Simulation summary

BiSBr (bismuth sulfide bromide) in P21/m, -1.6% biaxial strain parallel to (100)
functional: r2SCAN+D3(BJ)
softest optical mode frequency at q = 0 (negative if unstable): 40.10 1/cm

bct silicon in I4/mmm, under 6 GPa
functional: PBEsol
softest optical mode frequency at q = 0 (negative if unstable): 108.6 1/cm

TlAuI2 in C2/m, -0.5% uniaxial strain along [001]
functional: PBEsol
softest optical mode frequency at q = 0 (negative if unstable): 27.20 1/cm
⟨ε_∞⟩: 6.612
direction-averaged n(0): 2.571

Ag3NaSe4Si in P-43m
functional: r2SCAN
softest optical mode frequency at q = 0 (negative if unstable): -35.74 1/cm
linear birefringence (e-ray index minus o-ray index): 0.000